{"compound": "CeSmAl2O6", "space_group": "Pmc21", "method": "PBE", "volume per atom [Å3/atom]": 11}
{"compound": "KCdP", "space_group": "Pnma", "method": "HSEsol", "calculated Eg (direct) [eV]": 1.05, "ρ [g/cm³]": 4.37, "E_compound − E_competing phases [meV atom⁻¹]": 30}
{"compound": "K2PH2", "space_group": "Imm2", "system": "start: HSE06", "method": "GW (G0W0@HSE06)", "calculated energy band gap [eV]": 3.0}
{"compound": "TiAuIn", "space_group": "P-62m", "method": "r2SCAN", "formation energy from the elements [eV per atom]": -0.3}